Simulation summary

HfVB4 (Immm, orthorhombic) by r²SCAN -> magnetization M 0.1 μB/atom
Pb4VSb3O13 (Cm, monoclinic) by r2SCAN+U -> magnetization M 0.0 μB/atom
YMgSi (P-62m, hexagonal) by r²SCAN -> magnetization M 0.3 μB/atom
Y6Co2Ru (Immm, orthorhombic) by r²SCAN -> magnetization M 0.1 μB/atom
ZrTi5Rh6 (Cmmm, orthorhombic) by r²SCAN -> magnetization M 0.2 μB/atom
Ba2Sr2La2Cu6O13 (Fmm2, orthorhombic) by r2SCAN+U -> magnetization M 0.0 μB/atom
RhPt6Zn (P4/mmm) by r²SCAN -> magnetization M 0.3 μB/atom
MgGeIrO6 (P-31c, trigonal) by r²SCAN -> magnetization M 0.0 μB/atom